DFT results

NiSi2 (No. 225), uniaxial strain ∥ [110]: +1% by DFT (PBEsol) (remark: without LO-TO splitting) => highest optical phonon frequency at Γ 338 1/cm